{"formula": "MnMoTi2", "sg": "P2/m", "xc": "PBE", "average of the 14 shortest interatomic distances from the Mn site [Å]": 2.836}